Calculated properties

Q: What does r2SCAN+SOC give for a (100)-oriented NbPd7 surface (I4/mmm) (film thickness 7.8 Å)?
A: The density of states within about 0.2 eV of the Fermi energy is 0.591 states/eV per atom.